Simulation summary

Within r2SCAN+rVV10, the reaction Nb-O + CH3OH → Nb-OCH3 + H-O of one molecule with one Nb-O bond in Nb2O5 with an amorphous structure (at one 1.83 Å bond picked as typical, with the attacked Nb bonded to 5 O, and the leaving O to 2 Nb at an angle of 136° to the bond, with the molecule beside it, before it reacts) (remark: a learned potential made the glass; other bonds change too) is found to have a net Bader charge of the niobium atom under attack of 2.83 e, a QTAIM charge of the leaving O atom of -1.12 e, a Bader charge of the oxygen from the molecule of -1.20 e and a Bader charge on the transferred H atom of 0.64 e.